With r2SCAN on HSE06 geometries, we obtain for N on O's site next to interstitial Li in monoclinic HfO2 (P21/c) (charge -1, spin 1/2, on the O site with 4 Hf at a mean 2.20 Å, about C1 symmetry, nucleus: Hf with 6 O at 2.07 to 2.30 Å, 1 N at 2.16 Å and 1 Li at 2.68 Å, 3.34 Å from the atom with the most spin) (remark: this charge is never the stable one) a Voronoi spin population of the atom of 0.112 electrons.
With PBEsol on HSE06 geometries, we obtain for a vacancy on the silicon sublattice next to a sulfur-for-carbon substitution (V_{Si}–S_{C}) in 4H-SiC (4H polytype, charge +1, spin 3/2, on the hexagonal site of Si and the quasi-cubic site of C, about Cs symmetry, nucleus: Si with 4 C at 1.85 to 1.90 Å, 1.85 Å from the atom with the most spin, mean of 2 alike) (remark: a state with opposed spins is lower; the ground state is unsure) a Voronoi spin population of the atom of 0.016 electrons.